Computed values

hybrid DFT (HSE06) gives F interstitial at the NiGe(212)/Ge(001) interface (1.55 × 10¹⁴ atoms per square centimeter) (remark: another sort of site lies lower; an idealized interface; the same calculation in r2SCAN failed its lab check) an electron barrier height of 0.64 eV and a p-type Schottky barrier height of 0.10 eV.
r²SCAN with HSE06 band edges gives Si (110) covered by TiSi, with interfacial C (remark: this method failed its lab check) a Schottky barrier Φ_n of 0.46 eV and a Schottky barrier Φ_p of 0.66 eV.
DFT (r2SCAN) predicts that crystalline IrOs deposited on ZrO2, with 2 O/nm² at the interface (remark: a learned potential made the glass; this method failed its lab check) has an effective work function of 5.035 eV.
hybrid DFT (HSE06) predicts that cubic AlSb (110) on top of tetragonal ZnSnSb2 (110) (remark: not checked against measurements) has a ΔE_v (film relative to the substrate) of -0.53 eV and a ΔE_c (film relative to the substrate) of 0.66 eV.
r²SCAN+rVV10 predicts that C2/m Ga2O3(100) on I-42d ZnSnAs2(100) has a work of separation of 0.49 J/m2, a shortest interatomic distance across the interface of 2.13 Å and an interface dipole barrier of 0.34 eV.
r²SCAN+rVV10 predicts that monolayer HfS2 on a graphite electrode has an unrelaxed W_sep of 0.305 J/m2, an interfacial spacing of 3.368 Å, a contact work function of 4.335 eV and a vacuum level change (sheet-covered minus bare surface) of 0.796 eV.
HSE06 + spin-orbit coupling predicts that the Hg0.375Mg0.625Te/InSb heterojunction on InSb(110) has a ΔE_v (first layer relative to the second layer) of -0.841 eV, a theoretical band gap E_g of the first layer of 1.410 eV and a theoretical band gap E_g of the second layer of 0.077 eV.
r²SCAN+rVV10 predicts that cubic V (110) on top of tetragonal Pd4Se (001) has a work of separation of 5.07 J/m2, a shortest interatomic distance across the interface of 2.45 Å and a work function of the film minus that of the substrate of 0.23 eV.
r²SCAN+rVV10 with HSE06 band edges predicts that P41212 SiO2(100) on F-43m AlAs(110) has a ΔE_v (film relative to the substrate) of -2.54 eV and a ΔE_c (film relative to the substrate) of 3.03 eV.
r²SCAN+rVV10 with HSE06 band edges gives Al (111) deposited on KCl (001) (rock salt type) a Schottky barrier Φ_n of 2.55 eV.
DFT (r2SCAN) gives Si (001) covered by Er3Si5, with interfacial O an interfacial energy per unit area (γ_int) of 0.00 J/m2.
r²SCAN+rVV10 with dielectric-dependent hybrid r²SCAN band edges gives F-43m CdSe(100) on P-4m2 AlInAs2(001) [zincblende (100)], fit 4 (remark: not checked against measurements) a ΔE_v (film relative to the substrate) of -0.65 eV and a ΔE_c (film relative to the substrate) of -0.49 eV.